First-principles data

When the (110) surface of HgBiSb [C2/m] is calculated with r2SCAN+rVV10, the vacuum work function is 4.2 eV. We ran r2SCAN meta-GGA on Sn3NiY(1 0 1) surface [Pbcm] (ISPIN = 1) and found that its vacuum work function is 3.9 eV. When Ga3Nb2Hf3(11-21) surface [P63/mcm] is calculated with r2SCAN meta-GGA, the vacuum work function is 4.2 eV. When the (331) surface of Zr8Bi [Cmcm] is calculated with r2SCAN meta-GGA, the vacuum work function is 3.8 eV. We ran r2SCAN meta-GGA on BeFeB(0 1 0) surface [Cmcm] and found that its vacuum work function is 3.8 eV. We ran r2SCAN meta-GGA on the (105) surface of Cr2Th3N6 [I4/mmm] and found that its vacuum work function is 3.7 eV. When CoWB(1 1 2) surface [Pnma] (ISPIN = 1) is calculated with r2SCAN meta-GGA, the vacuum work function is 4.9 eV. When AlMg2Sm3(01-11) surface [P-3m1] is calculated with r2SCAN meta-GGA, the vacuum work function is 3.3 eV. We ran r2SCAN meta-GGA on the (10-10) surface of Ti2InN [P63/mmc] and found that its vacuum work function is 3.9 eV. We ran r2SCAN meta-GGA on NbHf4ScSi4(1 0 0) surface [P4/m] and found that its vacuum work function is 3.5 eV. We ran r2SCAN meta-GGA on the (112) surface of Y2Ir2Ge [Immm] and found that its vacuum work function is 3.6 eV. When MoCs2I6(3 3 1) surface [Fm-3m] is calculated with r2SCAN+rVV10, the vacuum work function is 5.7 eV. We ran r2SCAN meta-GGA on the (10-1) surface of V7W2Mo2 [C2/m] and found that its vacuum work function is 4.4 eV. When Ni4ScAs2(2 1 0) surface [P42/mnm] (ISPIN = 1) is calculated with r2SCAN meta-GGA, the vacuum work function is 4.0 eV. When dinickel germanide(10-13) surface [P63/mmc] (ISPIN = 1) is calculated with r2SCAN meta-GGA, the vacuum work function is 4.7 eV. When the (10-1) surface of Mn3Ga2Al2 [C2/m] is calculated with r2SCAN meta-GGA, the vacuum work function is 4.2 eV. We ran r2SCAN+rVV10 on ZrAsS(2 1 1) surface [P4/nmm] and found that its vacuum work function is 4.8 eV. When PdNi2P(1 3 0) surface [Cmcm] (ISPIN = 1) is calculated with r2SCAN meta-GGA, the vacuum work function is 5.0 eV. When palladium diarsenide(1 0 0) surface [Pa-3] is calculated with r2SCAN+rVV10, the vacuum work function is 5.1 eV. When Au8Sr3(1 1 4) surface [Immm] is calculated with r2SCAN meta-GGA, the vacuum work function is 3.4 eV. When ZnGdGe(10-14) surface [P63/mmc] is calculated with r2SCAN meta-GGA, the vacuum work function is 3.9 eV. We ran r2SCAN meta-GGA on Al3TaZr4(2 1 1) surface [I4/mcm] and found that its vacuum work function is 3.4 eV. When ZnRu5Si4(1 0 5) surface [P4/mmm] is calculated with r2SCAN meta-GGA, the vacuum work function is 4.9 eV. We ran r2SCAN meta-GGA on Fe3Yb2O7(10-10) surface [P63/mmc] and found that its vacuum work function is 4.4 eV.